DFT results

Al₄In₂N₃P₃ in P3m1, no. 156, Fe atom occupying an Al lattice site (site 4 of 4), site fraction 1/12 | DFT-r2SCAN (remark: doubtful: the moment doesn't fit the electron count, so bands are partly filled on this k-mesh) | net spin moment of the cell 4.875 μB | largest spin moment on one atom 3.426 μB
ZnRu₃Mn₃P₄ in P6̄m2, no. 187, B atom occupying a P lattice site (9-fold site), site fraction 1/12 | HSE12s | net spin moment of the cell 36.95 μB | largest spin moment on one atom 4.019 μB
ordered MoS₀.₅Te₁.₅ in P6̄m2, no. 187, neutral S-on-Mo antisite (site 2 of 3), periodic cell with 36 atoms | r²SCAN+rVV10 (remark: doubtful) | net spin moment of the cell 0.107 μB | largest spin moment on one atom 0.022 μB
Ta2VO6 in P42/mnm, Bi substituting for V, 1 in 4 | GAM (remark: not the ground state; doubtful: the moment doesn't fit the electron count, so bands are partly filled on this k-mesh) | net spin moment of the cell 9.559 μB | largest spin moment on one atom 2.524 μB